1. Ba1 Pd1 Si2 Sn1 in I4mm: r²SCAN interband imaginary permittivity ε″ at 0.5 eV 45, interband imaginary permittivity ε″ at 0.75 eV 27, interband imaginary permittivity ε″ at 1 eV 30, interband imaginary permittivity ε″ at 1.25 eV 15, interband imaginary permittivity ε″ at 1.5 eV 12, interband imaginary permittivity ε″ at 2 eV 17